Simulation summary

According to HSE06-D3(BJ)//r²SCAN+rVV10, the reaction F* + H* → HF(g) (recombinative desorption) at two bonded surface atoms (Si-F and C-H) on 4H-SiC(11-20) slab with the remaining surface sites capped by H atoms (A_cell = 1.07 nm²) (remark: not checked against measurements) has a reaction energy (to the separated products) of 4.45 eV, a reaction energy (to the adsorbed products, before desorption) of 3.83 eV and a desorption energy of the gaseous product of 0.62 eV.

According to r²SCAN molecular dynamics, the recoil ejection of F from the surface of initially clean Mo(110) surface with F at a coverage of 7.2 × 10¹⁴ cm⁻² (individual trajectory of fluorine recoiling perpendicularly outward from the very top of the slab, initial kinetic energy 5.733 eV, 3 F–Mo bonds to the surface, 0 K, 0.84 nm² cell) (remark: may be off, as the trajectory didn't conserve energy well; the fragment may still share charge with the slab where its flight was stopped) has a force pulling the F back (at 7.24 fs) of 2.52 eV/Å, a force pulling the F back (at 15.45 fs) of 2.50 eV/Å, a force pulling the F back (at 23.52 fs) of 1.97 eV/Å and a force pulling the F back (at 35.17 fs) of -1.12 eV/Å.

At the PBEsol on rescaled r²SCAN geometries level, a freestanding 2.8-nm-thick (001)-oriented thin film of zirconium trialuminide in I4/mmm, tetragonal (D0₂₃, 19 atomic layers, symmetric Al termination, cleaved 2.14 Å above the next Al–Zr plane) shows a density of states at the Fermi level of 0.394 states/(eV atom).

According to r²SCAN+rVV10, a bilayer of α-In2Se3-type Al2Te3 (fourfold side down) in AbBcA CaAbC stacking (sites lettered from the bottom, anions in capitals) (remark: not checked against measurements; rough, as the gap is nearly or fully closed) has a computed band gap of 0.04 eV.

According to r²SCAN ΔSCF on r²SCAN+rVV10 geometries, a surface Co atom (bonded to H and 9 Co; level with the adsorbate-free surface's top heavy atom; one of 3 alike) beside reacted HI (split into I (on Co) and H (on Co)) on clean Co(0001) (coverage 1.19 × 10¹⁴ cm⁻²) (remark: its lab check passed, but had no case like this; other products may be lower; about the mean of a spin-split line) has a core-level Co 2p3/2 binding-energy shift (relative to the substrate's own line) of -0.06 eV, an initial-state part of the Co 2p3/2 shift (relative to the substrate's own line) of -0.09 eV and a final-state (screening) part of the Co 2p3/2 shift (relative to the substrate's own line) of 0.03 eV.

At the HISS level, an O vacancy near the SiO2/4H-SiC interface on the polar basal-plane faces (5.0 Å into the amorphous SiO2 from interface 1, the Si face (0001) of 4H-SiC against SiO2) (remark: one site in one model; one charge is only metastable; the same calculation in HSE06 missed its lab check) shows a transition level above valence band of 4H-SiC (+1/0) of -0.25 eV.

At the optB88-vdW//rev-vdW-DF2 level, the reaction CCCCC* → CCC* + C2* on Al/Cu-terminated θ-CuAl2(101) (remark: the same calculation in rev-vdW-DF2 missed its lab check; the surface itself rearranges) shows an activation barrier from the adsorbed reactant of 1.57 eV.

At the r²SCAN ΔSCF level, a Ga atom (with a share of the trapped electrons; neighbours O at 1.92, 1.93 and 1.94 Å; nearest metal Zn at 2.41 Å; 3.89 Å from the defect) at an O vacancy holding one H (charge -1; as H on metal; the missing O was bonded to 1 Ga and 3 Zn; nearest metals Ga at 1.8 Å, Zn at 2.0 Å, Zn at 2.0 Å, Zn at 2.6 Å and In at 3.3 Å) in amorphous indium gallium zinc oxide with an atomic ratio of In:Ga:Zn = 1:3:6 (remark: not checked against measurements; a learned potential made the glass; it may ionize in a larger cell; metals trap two of the electrons, and in HSE06 such forms are almost never as stable as charge +1; without the cell's charged background, about 0.2 eV higher per unit of positive charge) shows a core-level Ga 2p binding-energy shift (relative to its element's mean in the defect-free film) of -0.86 eV.